bare Ir(111), band of the C-C stretch of CH bonded to two C and Ir (mixed with the bend of CH bonded to two C and Ir; the higher in wavenumber of 2 such; one mode per cell) at the reacting site before the step C5H5* + H* → CpH (earlier: CpH dissociates at a bond to H), 1.0 nm² cell by r²SCAN+rVV10 (remark: not checked against measurements) -> out-of-plane IR intensity per cell 0.1 km/mol
amorphous SiO2 slab bearing 4.1 OH per square nanometer of surface, band of the O-H stretch of OH bonded to Si (2 modes per cell) at the reacting site before the step O-H* + SiMe3(NEt2) → O-SiMe2(NEt2)* + CH4, supercell cross-section 1.5 nm² by rev-vdW-DF2 (remark: not checked against measurements; one small patch, and a learned potential made the glass) -> out-of-plane IR intensity per cell 60 km/mol
clean (111) surface of aluminum, band of the antisymmetric deformation of CH3 bonded to Si (mixed with the umbrella of CH3 bonded to N; 7 modes per cell) at the reacting site before the step SiMe3* → SiMe2* + Me* (earlier: SiMe3(NMe2) dissociates at its bond to NMe2), supercell cross-section 1.1 nm² by GGA-PBEsol (remark: not checked against measurements) -> out-of-plane IR intensity per cell 2.0 km/mol
hydroxylated α-Al2O3(0001) (15.3 bridging OH/nm²), band of the O-H stretch of hydrogen-bonded OH bonded to two Al and Ru (the higher in wavenumber of 2 such; one mode per cell) at the reacting site after the step O-H* + Ru(EtCp)2 → O-Ru(EtCp)* + EtCpH, supercell cross-section 1.4 nm² by rev-vdW-DF2 (remark: not checked against measurements; the product may have lower forms) -> out-of-plane IR intensity per cell 8.6 km/mol
amorphous InGaZnO4 with 6.9 OH per nm², band of the In-O stretch of O bonded to Al, Ga and In (mixed with the bend of OH bonded to Al and In; one mode per cell) at the reacting site before the step O-H* + O-AlMe2* → (O)2AlMe* + CH4 (earlier: AlMe3 monomer binds at O-H and loses Me as CH4), 1.2 nm² cell by rev-vdW-DF2 (remark: not checked against measurements; one small patch, and a learned potential made the glass; less sure, as it couples to atoms that were held) -> out-of-plane IR intensity per cell 0.4 km/mol
(2×1) Si(001) with H termination everywhere else, band of the Si-H stretch of SiH bonded to Cl and two Si (one mode per cell) at the reacting site before the step Cl* + H* → HCl(g) (with one atom from each of two neighbouring top atoms that aren't dimerised (SiH-Cl and SiH-H); each site atom also has an outer H), supercell cross-section 2.4 nm² by r²SCAN+rVV10 (remark: not checked against measurements) -> out-of-plane IR intensity per cell 0.3 km/mol
β-Si3N4(0001) with 6.0 NH2 and 6.0 NH per nm², band of the antisymmetric Si-N stretch of NH bonded to two Si (one mode per cell) at the reacting site after the step Ru(dmbd)(CO)3 → Ru(dmbd)(CO)2* + CO (dmbd = 2,3-dimethylbutadiene), 1.5 nm² cell by rev-vdW-DF2 (remark: not checked against measurements; the product may have lower forms) -> out-of-plane IR intensity per cell 0.1 km/mol
clean (0001) surface of ruthenium, band of the wag of CH2 bonded to C and two Ru (mixed with the twist of CH2 bonded to C and two Ru; the higher in wavenumber of 2 such; one mode per cell) at the reacting site after the step Et* → CH2=CH2* + H* (earlier: Et is adsorbed alone), supercell cross-section 1.0 nm² by rev-vdW-DF2 (remark: not checked against measurements; the product may have lower forms) -> out-of-plane IR intensity per cell 0.0 km/mol
clean (110) surface of molybdenum, band of the bend of CH bonded to two C and two Mo (mixed with the bend of CH bonded to two C and Mo; C-C stretch of CH bonded to two C and Mo; the 3rd highest in wavenumber of 5 such; one mode per cell) at the reacting site after the step C5H5* → C5H4* + H* (earlier: Cp is adsorbed alone), supercell cross-section 1.1 nm² by r²SCAN+rVV10 (remark: not checked against measurements; the product may have lower forms) -> out-of-plane IR intensity per cell 3.0 km/mol
AlN(10-10), with one NH2 on each top Al and one H on each top N, band of the antisymmetric N-C stretch of CH3 bonded to N (mixed with the rock of CH3 bonded to N; the lower in wavenumber of 2 such; one mode per cell) at the reacting site after the step N-H* + Hf(NMe2)4 → N-Hf(NMe2)3* + HNMe2, 0.9 nm² cell by r²SCAN+rVV10 (remark: not checked against measurements; noisy force constants; the product may have lower forms) -> out-of-plane IR intensity per cell 1.1 km/mol
clean (110) surface of tungsten, band of the W-O stretch of O bonded to Mo and three W (mixed with the antisymmetric W-O stretch of O bonded to Mo and three W; antisymmetric Mo-O stretch of O bonded to Mo and three W; the 3rd highest in wavenumber of 3 such; one mode per cell) at the reacting site after the step MoO2Cl* → MoO2* + Cl* (earlier: MoO2Cl2 dissociates at its bond to Cl), supercell cross-section 1.1 nm² by rev-vdW-DF2 (remark: not checked against measurements; other bonds also changed, which the equation doesn't show; the product may have lower forms) -> out-of-plane IR intensity per cell 0.0 km/mol
hydroxylated m-HfO2(-111) with 2.3 terminal and 2.3 bridging OH groups per nm², band of the bend of OH bonded to two Hf (the 3rd highest in wavenumber of 3 such; one mode per cell) at the reacting site before the step O-H* + HfCp2Cl2 → O-Hf(C5H5)2Cl* + HCl, supercell cross-section 1.3 nm² by r²SCAN+rVV10 (remark: not checked against measurements; other bonds also changed, which the equation doesn't show; less sure, as it couples to atoms that were held) -> out-of-plane IR intensity per cell 37 km/mol